B2GP-PLYP-D3(BJ)//ωB97X-D3(BJ) predicts that gaseous MoCl5(OSiMe3) (name: pentachloro(trimethylsiloxo)molybdenum) (remark: not checked against measurements; the ion is at best metastable) has an AIE of 9.24 eV.
ωB97M-V//ωB97X-D3(BJ) gives gaseous Se(NEt2) (name: (diethylamido)selenium) (remark: not checked against measurements) an AIE of 7.52 eV.
ωB97M-V//ωB97X-D3(BJ) predicts that gaseous PtMe2(NH2) (name: amidodimethylplatinum) (remark: not checked against measurements) has an AIE of 7.36 eV.
ωB97M-V//ωB97X-D3(BJ) gives gaseous AlCl2(hmds) (name: (bis(trimethylsilyl)amido)dichloroaluminium) (remark: not checked against measurements) an AIE of 8.50 eV, an EA_adiab of 0.71 eV and a first VDE of the corresponding monoanion of 2.14 eV.
ωB97M-V//ωB97X-D3(BJ) predicts that gaseous SbH(NiPr2) (name: (diisopropylamido)hydridoantimony) (remark: not checked against measurements) has an AIE of 6.52 eV.
CCSD(T)//ωB97X-D3(BJ) gives gaseous SeMe(NiPr2) (name: (diisopropylamido)(methyl)selenium) (remark: not checked against measurements; the ion is at best metastable) an AIE of 7.06 eV.
B2GP-PLYP-D3(BJ)//ωB97X-D3(BJ) gives gaseous WF5(NiPr2) (name: (diisopropylamido)pentafluorotungsten) (remark: not checked against measurements; the ion is at best metastable) an AIE of 9.02 eV.
ωB97M-V//ωB97X-D3(BJ) predicts that gaseous Y(OiPr)2 (name: diisopropoxoyttrium) (remark: not checked against measurements) has an AIE of 5.28 eV.
ωB97M-V//ωB97X-D3(BJ) gives gaseous InCl(iPr-amd) (name: chloro(N,N'-diisopropylacetamidinato)indium) (remark: not checked against measurements) an AIE of 6.20 eV.
r²SCAN-D4//ωB97X-D3(BJ) gives gaseous NbCl4(OiPr) (name: tetrachloro(isopropoxo)niobium) (remark: not checked against measurements; the ion is at best metastable) an AIE of 9.34 eV.
ωB97M-V//ωB97X-D3(BJ) predicts that gaseous LaH(iPr) (name: hydrido(isopropyl)lanthanum) (remark: not checked against measurements) has an AIE of 4.87 eV.